Relaxed structures from a DFT study of HCOOH adsorbed on bare bixbyite In2O3(111)

They can include metastable forms and reference structures, such as a clean host or a free molecule. Learned potentials proposed many of the starting structures, and made any amorphous part.

A slab (CH2In48O74), relaxed in r2SCAN+rVV10 with the first 40 atoms held:
125
Lattice="14.3236 0 0 -7.1618 12.4046 0 0 0 25" pbc="T T F"
O -0.072 6.263 5
O 1.769 9.211 5
O -1.705 9.331 5
O 3.417 6.011 5.369
O -3.668 6.436 5.37
O 0.243 12.359 5.369
O 10.505 0.03 5.508
O 8.788 2.981 5.468
O 1.933 3.287 5.507
O 5.347 3.3 5.468
O 7.343 6.12 5.468
O 9.039 9.083 5.508
In -0.003 8.268 5.784
In 6.966 1.944 5.857
In 9.152 5.06 5.857
In 5.36 5.396 5.857
In -1.804 5.543 5.966
In 3.259 8.071 5.965
In -1.462 11.191 5.966
In 10.611 2.016 6.104
In 3.6 2.203 6.105
In 1.517 5.307 6.093
In 7.268 8.181 6.105
In -3.327 8.433 6.094
In 1.802 11.065 6.093
In 0.326 2.225 6.333
In -5.4 11.005 6.333
In 5.066 11.575 6.333
O 1.904 0.682 6.372
O 12.775 1.308 6.37
O 6.798 10.41 6.373
O 5.116 0.781 6.595
O 11.085 4.04 6.595
O 5.277 7.579 6.595
O -0.346 4.232 6.854
O 3.665 9.989 6.854
O -3.326 10.585 6.854
O 1.596 7.308 7.069
O -1.633 7.364 7.07
O 0.03 10.133 7.069
O 7.209 2.205 7.952
O 5.449 5.047 7.952
O 8.81 5.158 7.954
O 10.524 1.809 8.242
O 3.462 2.387 8.231
O 7.495 8.201 8.232
O 1.923 4.87 8.371
O -3.91 8.295 8.366
O 1.976 11.648 8.364
O 0.288 1.974 8.479
O -5.595 11.137 8.469
O 5.289 11.676 8.47
In 5.606 7.11 8.741
In 2.04 0.825 8.822
In 5.339 1.293 8.752
In 10.533 3.979 8.758
In 6.86 10.217 8.821
In 12.573 1.329 8.902
In -0.009 4.129 8.976
In 7.156 4.139 8.963
In -3.577 10.335 8.972
In 3.579 10.347 8.971
In 1.734 6.92 9.123
In -2.048 7.444 9.119
In 0.309 10.458 9.12
In 8.7 1.153 9.169
In 3.784 4.283 9.185
In 8.978 6.975 9.188
O -0.314 6.278 9.479
O 1.89 9.007 9.497
O -1.567 9.535 9.477
O -1.935 3.365 9.612
O 5.187 9.015 9.55
O -3.262 12.38 9.577
O 6.809 0.063 9.698
O 10.86 5.871 9.711
O 3.801 6.455 9.707
O 5.504 3.12 9.98
O 8.853 3.238 9.971
O 7.1 6.07 9.98
O 1.622 0.912 10.872
O 7.103 10.553 10.883
O 12.672 0.875 10.985
O 0.335 4.044 11.093
O -3.838 10.091 11.088
O 3.575 10.69 11.087
O 8.986 0.724 11.295
O 3.225 4.229 11.341
O 9.214 7.495 11.333
In -0.325 6.053 11.618
O 1.542 6.983 11.575
O -1.906 7.593 11.568
In 2.111 9.144 11.641
In -1.76 9.671 11.611
O 0.368 10.282 11.561
In 7.036 0.099 11.836
In 10.724 6.071 11.842
In 3.685 6.246 11.836
In 5.368 9.496 11.754
In -3.831 12.245 11.842
In -1.541 2.967 11.872
In 10.911 0.224 12.036
In 1.797 2.739 11.972
In 8.621 9.486 11.972
In 8.919 2.908 12.072
In 5.155 3.216 12.083
In 7.353 6.311 12.081
In 0.036 0.024 12.18
O 3.815 8.224 12.437
O -1.884 11.591 12.437
O 6.956 2.162 12.476
O 10.862 2.34 12.525
O -1.929 5 12.453
O 8.966 4.992 12.485
O 5.518 5.292 12.468
O 3.656 1.836 12.567
O 6.93 8.291 12.56
O 0.069 2.024 12.938
O -5.446 11.345 12.935
O 5.622 11.192 13.077
O 3.563 11.744 13.915
C 4.845 11.454 14.248
O 12.66 0.133 14.876
H 4.903 10.569 14.898
H 11.972 0.778 15.075

A slab (CH2In48O74), relaxed in r2SCAN+rVV10 with the first 40 atoms held:
125
Lattice="14.3236 0 0 -7.1618 12.4046 0 0 0 25" pbc="T T F"
O -0.072 6.263 5
O 1.769 9.211 5
O -1.705 9.331 5
O 3.417 6.011 5.369
O -3.668 6.436 5.37
O 0.243 12.359 5.369
O 10.505 0.03 5.508
O 8.788 2.981 5.468
O 1.933 3.287 5.507
O 5.347 3.3 5.468
O 7.343 6.12 5.468
O 9.039 9.083 5.508
In -0.003 8.268 5.784
In 6.966 1.944 5.857
In 9.152 5.06 5.857
In 5.36 5.396 5.857
In -1.804 5.543 5.966
In 3.259 8.071 5.965
In -1.462 11.191 5.966
In 10.611 2.016 6.104
In 3.6 2.203 6.105
In 1.517 5.307 6.093
In 7.268 8.181 6.105
In -3.327 8.433 6.094
In 1.802 11.065 6.093
In 0.326 2.225 6.333
In -5.4 11.005 6.333
In 5.066 11.575 6.333
O 1.904 0.682 6.372
O 12.775 1.308 6.37
O 6.798 10.41 6.373
O 5.116 0.781 6.595
O 11.085 4.04 6.595
O 5.277 7.579 6.595
O -0.346 4.232 6.854
O 3.665 9.989 6.854
O -3.326 10.585 6.854
O 1.596 7.308 7.069
O -1.633 7.364 7.07
O 0.03 10.133 7.069
O 7.213 2.203 7.952
O 5.455 5.047 7.951
O 8.808 5.161 7.954
O 10.522 1.812 8.24
O 3.468 2.385 8.227
O 7.494 8.203 8.231
O 1.921 4.866 8.368
O -3.912 8.296 8.367
O 1.982 11.647 8.37
O 0.292 1.973 8.476
O -5.596 11.136 8.472
O 5.29 11.676 8.469
In 5.602 7.117 8.744
In 2.048 0.825 8.806
In 5.348 1.291 8.752
In 10.531 3.983 8.758
In 6.856 10.213 8.823
In 12.571 1.335 8.885
In -0.006 4.129 8.975
In 7.156 4.141 8.964
In -3.575 10.335 8.971
In 3.586 10.346 8.983
In 1.731 6.92 9.123
In -2.049 7.443 9.119
In 0.314 10.457 9.12
In 8.704 1.152 9.176
In 3.786 4.281 9.174
In 8.975 6.976 9.188
O -0.318 6.274 9.478
O 1.895 9.008 9.498
O -1.564 9.534 9.476
O -1.933 3.373 9.6
O 5.192 9.019 9.568
O -3.256 12.379 9.573
O 6.814 0.061 9.702
O 10.853 5.874 9.714
O 3.797 6.445 9.689
O 5.505 3.119 9.979
O 8.851 3.24 9.97
O 7.096 6.077 9.985
O 1.645 0.93 10.856
O 7.103 10.549 10.888
O 12.679 0.884 10.961
O 0.334 4.039 11.098
O -3.832 10.095 11.089
O 3.578 10.696 11.109
O 8.994 0.724 11.302
O 3.227 4.218 11.334
O 9.203 7.501 11.335
In -0.33 6.056 11.617
O 1.535 6.976 11.566
O -1.914 7.595 11.565
In 2.115 9.137 11.644
In -1.753 9.671 11.61
O 0.371 10.277 11.561
In 7.051 0.094 11.842
In 10.719 6.072 11.844
In 3.685 6.228 11.817
In 5.36 9.526 11.815
In -3.815 12.251 11.839
In -1.537 2.974 11.858
In 1.798 2.742 11.983
In 8.63 9.491 11.973
In 0.061 0.033 12.094
In 10.927 0.236 12.052
In 8.918 2.914 12.072
In 5.161 3.213 12.082
In 7.346 6.329 12.085
O 3.823 8.194 12.376
O -1.875 11.591 12.438
O 6.959 2.161 12.476
O 10.868 2.354 12.488
O -1.931 5.004 12.45
O 8.96 5 12.485
O 5.522 5.289 12.464
O 3.657 1.839 12.579
O 6.939 8.316 12.612
O 0.063 2.004 12.938
O -5.443 11.36 12.924
O 5.617 11.319 13.067
O 3.581 11.851 13.964
C 4.781 11.326 14.25
O 4.617 9.976 14.636
H 5.474 9.645 14.933
H 5.328 11.88 15.031

A slab (CH2In48O74), relaxed in r2SCAN+rVV10 with the first 40 atoms held:
125
Lattice="14.3236 0 0 -7.1618 12.4046 0 0 0 25" pbc="T T F"
O -0.072 6.263 5
O 1.769 9.211 5
O -1.705 9.331 5
O 3.417 6.011 5.369
O -3.668 6.436 5.37
O 0.243 12.359 5.369
O 10.505 0.03 5.508
O 8.788 2.981 5.468
O 1.933 3.287 5.507
O 5.347 3.3 5.468
O 7.343 6.12 5.468
O 9.039 9.083 5.508
In -0.003 8.268 5.784
In 6.966 1.944 5.857
In 9.152 5.06 5.857
In 5.36 5.396 5.857
In -1.804 5.543 5.966
In 3.259 8.071 5.965
In -1.462 11.191 5.966
In 10.611 2.016 6.104
In 3.6 2.203 6.105
In 1.517 5.307 6.093
In 7.268 8.181 6.105
In -3.327 8.433 6.094
In 1.802 11.065 6.093
In 0.326 2.225 6.333
In -5.4 11.005 6.333
In 5.066 11.575 6.333
O 1.904 0.682 6.372
O 12.775 1.308 6.37
O 6.798 10.41 6.373
O 5.116 0.781 6.595
O 11.085 4.04 6.595
O 5.277 7.579 6.595
O -0.346 4.232 6.854
O 3.665 9.989 6.854
O -3.326 10.585 6.854
O 1.596 7.308 7.069
O -1.633 7.364 7.07
O 0.03 10.133 7.069
O 7.225 2.2 7.966
O 5.456 5.045 7.955
O 8.82 5.148 7.981
O 10.504 1.831 8.244
O 3.474 2.38 8.235
O 7.49 8.196 8.235
O 1.94 4.871 8.349
O -3.913 8.283 8.371
O 1.975 11.65 8.374
O 0.317 1.981 8.46
O -5.595 11.131 8.466
O 5.278 11.677 8.461
In 5.586 7.128 8.738
In 2.05 0.816 8.825
In 5.348 1.289 8.758
In 12.582 1.362 8.805
In 10.525 4.003 8.8
In 6.851 10.214 8.829
In 0.015 4.13 8.957
In 7.162 4.128 8.988
In -3.584 10.326 8.975
In 3.575 10.338 8.968
In 1.736 6.912 9.11
In -2.053 7.429 9.12
In 0.302 10.457 9.116
In 8.715 1.15 9.209
In 3.792 4.28 9.186
In 8.97 6.978 9.22
O -1.922 3.403 9.549
O -0.309 6.279 9.477
O 1.872 8.998 9.482
O -1.569 9.522 9.484
O 5.175 9.029 9.575
O -3.246 12.365 9.578
O 6.827 0.065 9.716
O 3.792 6.456 9.707
O 10.833 5.9 9.811
O 5.513 3.117 9.992
O 7.063 6.073 9.977
O 8.858 3.226 10.058
O 12.747 0.946 10.845
O 1.636 0.887 10.871
O 7.125 10.537 10.876
O 0.382 4.016 11.053
O -3.844 10.063 11.095
O 3.488 10.696 11.083
O 3.227 4.214 11.332
O 9.029 0.663 11.379
O 9.118 7.476 11.359
In -0.301 6.01 11.607
O 1.542 6.963 11.574
O -1.857 7.607 11.612
In 2.083 9.112 11.614
In -1.766 9.674 11.62
O 0.354 10.268 11.576
In 7.024 0.065 11.848
In -1.494 2.957 11.798
In 3.647 6.252 11.838
In 5.331 9.64 11.852
In -3.843 12.233 11.856
In 11.08 0.201 11.959
In 1.808 2.71 11.973
In -3.519 6.248 11.97
In 7.174 6.456 12.038
In 8.613 9.487 11.998
In 5.153 3.216 12.09
In 0.003 0 12.155
In 8.925 2.757 12.16
O -1.895 4.954 12.38
O 3.801 8.248 12.426
O 6.923 2.101 12.486
O 10.937 2.249 12.52
O 5.451 5.315 12.496
O -1.902 11.575 12.458
O 3.663 1.826 12.578
O 8.566 4.91 12.556
O 6.868 8.393 12.643
O 0.071 2.003 12.93
O -5.462 11.344 12.95
O 5.389 11.48 12.947
C 9.062 5.097 13.895
O 10.051 5.977 13.922
H 10.411 3.704 14.265
O 9.441 3.752 14.287
H 8.223 5.357 14.562

A slab (CH2In48O74), relaxed in r2SCAN+rVV10 with the first 40 atoms held:
125
Lattice="14.3236 0 0 -7.1618 12.4046 0 0 0 25" pbc="T T F"
O -0.072 6.263 5
O 1.769 9.211 5
O -1.705 9.331 5
O 3.417 6.011 5.369
O -3.668 6.436 5.37
O 0.243 12.359 5.369
O 10.505 0.03 5.508
O 8.788 2.981 5.468
O 1.933 3.287 5.507
O 5.347 3.3 5.468
O 7.343 6.12 5.468
O 9.039 9.083 5.508
In -0.003 8.268 5.784
In 6.966 1.944 5.857
In 9.152 5.06 5.857
In 5.36 5.396 5.857
In -1.804 5.543 5.966
In 3.259 8.071 5.965
In -1.462 11.191 5.966
In 10.611 2.016 6.104
In 3.6 2.203 6.105
In 1.517 5.307 6.093
In 7.268 8.181 6.105
In -3.327 8.433 6.094
In 1.802 11.065 6.093
In 0.326 2.225 6.333
In -5.4 11.005 6.333
In 5.066 11.575 6.333
O 1.904 0.682 6.372
O 12.775 1.308 6.37
O 6.798 10.41 6.373
O 5.116 0.781 6.595
O 11.085 4.04 6.595
O 5.277 7.579 6.595
O -0.346 4.232 6.854
O 3.665 9.989 6.854
O -3.326 10.585 6.854
O 1.596 7.308 7.069
O -1.633 7.364 7.07
O 0.03 10.133 7.069
O 7.218 2.197 7.952
O 5.444 5.044 7.95
O 8.805 5.148 7.956
O 10.515 1.815 8.227
O 3.469 2.384 8.232
O 7.489 8.204 8.237
O 1.937 4.866 8.358
O -3.918 8.293 8.365
O 1.981 11.639 8.374
O 0.312 1.982 8.468
O -5.596 11.141 8.469
O 5.305 11.668 8.477
In 5.36 1.298 8.74
In 2.047 0.825 8.798
In 12.572 1.365 8.793
In 10.53 4.005 8.774
In 5.603 7.128 8.755
In 6.879 10.21 8.882
In 0.001 4.139 8.965
In 7.156 4.131 8.968
In -3.597 10.321 8.975
In 3.588 10.337 8.979
In 1.735 6.909 9.115
In -2.065 7.428 9.136
In 0.298 10.451 9.119
In 8.718 1.141 9.184
In 3.792 4.286 9.184
In 8.972 6.958 9.191
O -0.306 6.275 9.463
O 1.88 8.997 9.479
O -1.594 9.554 9.485
O -1.927 3.393 9.559
O 5.206 9.041 9.615
O -3.243 12.381 9.55
O 6.826 0.065 9.709
O 3.8 6.464 9.71
O 10.845 5.878 9.758
O 5.508 3.109 9.983
O 8.859 3.199 9.973
O 7.061 6.049 9.974
O 12.679 0.962 10.844
O 1.636 0.857 10.87
O 7.226 10.527 10.959
O 0.351 4.026 11.073
O -3.888 10.166 11.123
O 3.496 10.678 11.102
O 9.037 0.685 11.347
O 3.23 4.218 11.337
O 9.149 7.46 11.269
O -1.891 7.603 11.515
In -0.341 6.041 11.598
O 1.54 6.954 11.568
In 2.085 9.095 11.614
In -1.786 9.665 11.625
O 0.353 10.262 11.577
In -3.757 12.293 11.742
In 7.062 0.077 11.836
In -1.55 2.981 11.829
In 3.694 6.25 11.84
In 5.367 9.587 11.873
In 14.252 0.035 12.047
In 11.037 0.192 11.982
In 1.788 2.722 11.954
In 10.693 6.132 11.978
In 8.947 2.874 12.08
In 5.168 3.214 12.082
In 7.333 6.301 12.072
In 8.682 9.363 12.082
O 8.918 4.94 12.443
O -1.93 4.975 12.397
O 3.802 8.236 12.448
O -1.879 11.593 12.445
O 6.96 2.131 12.473
O 5.502 5.282 12.49
O 3.653 1.832 12.567
O 10.892 2.247 12.575
O 6.89 8.285 12.602
O 0.052 1.989 12.904
O 5.398 11.466 12.931
O -5.468 11.475 13.021
O -3.675 6.942 14.018
O -4.544 9.028 13.965
H -5.366 11.453 13.979
C -4.022 8.029 14.526
H -3.835 8.135 15.609
